First-principles data

* Ca₄SiO₂ (space group Amm2): r2SCAN density 2.73 g/cm³, cohesive energy 4.65 eV/atom
* Sc₆ZnGaC₂ (space group Fm3̄m): r2SCAN volume 18.0 Å³/atom
* Ni2Pd3 (space group P4/nmm): r2SCAN density 10.89 g/cm³, energy above competing phases 11 meV/atom, cohesive energy 4.33 eV/atom, states at Fermi level 0.77 per eV per atom
* V4CoC4 (space group I4/mmm): r2SCAN volume 9.3 Å³/atom
* V₂MoO₄ (space group Imma): r²SCAN+U volume 11.5 Å³/atom
* BaAlO₂(O₂) (space group P1): r2SCAN formation energy -2.43 eV/atom
* PaNiSn (110) surface (space group F4̄3m): r2SCAN work function 3.44 eV
* Mn₂RhTe₆ (space group P3̄1m): r²SCAN+rVV10 magnetic moment 0.00 μB/atom